First-principles data

According to DFT-r2SCAN, O3-NaCoO2 [R-3m] (+2% biaxial strain in the (0001) plane) has a volume of 9.5 Å³ per atom.
According to DFT (LDA), Ba2IrZnO6 [Fm-3m] (at 12 GPa) (remark: not the ground state; doubtful) has a volume of 11.9 Å³ per atom.
According to HSE06+D3(BJ), SnPdTe3S [Cm] (remark: doubtful) has a volume of 23.7 Å³ per atom.
At the DFT-r2SCAN level, AgGa3As2Se2 [P-4m2] (+2.4% (110) biaxial strain) shows a volume of 24.4 Å³ per atom.